DFT results

We ran r²SCAN+rVV10 on the band of the bend of OH bonded to Si (mixed with the Si-O stretch of OH bonded to Si; motion of the slab's own bonds; 3 modes per cell) at the reacting site after the step Ga-O-H* + HfCl4 → Ga-O-HfCl3* + HCl (earlier: GaMe3 binds at O-H and loses Me as CH4, then H2O replaces the grafted group's Me with OH, releasing CH4 (twice)) on hydroxylated α-cristobalite SiO2(101) (single silanols, 4.9 OH/nm²) (1.6 nm² cell) (remark: not checked against measurements; the product may have lower forms) and found that its infrared intensity I⊥ (per cell, field perpendicular to the surface plane) is 220 km/mol.